Calculations on the reaction BCl3(g) + H* → BCl2* + HCl(g) (exchange with a surface group; the two bonds swap partners) at a surface Ge atom next to Ge on Si(001)-(2×1):H (surface supercell of 2.36 nm²) with r²SCAN+rVV10 yield a length of the newly formed B-Ge bond in the product of 2.04 Å.